Simulation summary

Crystal; Case; Functional; Remark; Result
Re-for-Ta substitution in amorphous Ta₅₀Si₂₀N₃₀; unweighted average over sites; PBEsol on r²SCAN geometries; "not checked against measurements; a learned potential made the glass; only 2 sites gave a value; sites were chosen for an easy hop of the host's atom"; "binding energy to a neighboring Ta vacancy (positive = attractive) -0.19 eV; vacancy-hop activation energy relative to Ta self-diffusion (migration barrier difference minus binding energy) -0.19 eV"
Nb-for-Ta substitution in amorphous Cu₅₀Ta₅₀; unweighted average over sites; RPBE on r²SCAN geometries; "not checked against measurements; a learned potential made the glass; only 2 sites gave a value; sites were chosen for an easy hop of the host's atom"; "binding energy to a neighboring Ta vacancy (positive = attractive) 0.00 eV; activation barrier for a jump into an adjacent vacant Ta site 0.34 eV"
Hf-for-Ta substitution in amorphous Ta₅₀N₃₂O₁₈; unweighted average over sites; r²SCAN; "not checked against measurements; a learned potential made the glass; sites were chosen for an easy hop of the host's atom"; "binding energy to a neighboring Ta vacancy (positive = attractive) 0.26 eV; activation barrier for a jump into an adjacent vacant Ta site 0.94 eV; vacancy-hop activation energy relative to Ta self-diffusion (migration barrier difference minus binding energy) -0.87 eV"
La-for-Ta substitution in amorphous Ru₃₇Ta₃₇N₂₆; unweighted average over sites; RPBE on r²SCAN geometries; "not checked against measurements; a learned potential made the glass; some hops don't start from their lowest state; only 1 site gave a value; sites were chosen for an easy hop of the host's atom"; "binding energy to a neighboring Ta vacancy (positive = attractive) 0.18 eV; activation barrier for a jump into an adjacent vacant Ta site 0.26 eV; vacancy-hop activation energy relative to Ta self-diffusion (migration barrier difference minus binding energy) -1.49 eV"